{"formula": "the reaction Co(CO)(NO)* → Co(NO)* + CO* on Al/Co-terminated CoAl(110) precovered with 11.0 O per nm²", "case": "0.91 nm² cell", "xc": "optB88-vdW//rev-vdW-DF2", "remark": "the same calculation in rev-vdW-DF2 missed its lab check on clean surfaces' barriers; the surface itself rearranges; the program warned about an electronic state; it binds differently on the clean surface", "energy of the transition state less that on the clean surface, both relative to the gas [eV]": 0.98}
{"formula": "corundum (aluminum oxide)", "case": "C_O–Si_Al center, charge +1, C1 symmetry, atom: the defect's C, with 1 Si and 3 Al as neighbours", "xc": "DFT (r2SCAN)", "on-site force constant (stiffest axis, with all other atoms held) [eV/Å²]": 31.6, "on-site force constant (middle axis, with all other atoms held) [eV/Å²]": 15.3, "on-site force constant (softest axis, with all other atoms held) [eV/Å²]": 8.80}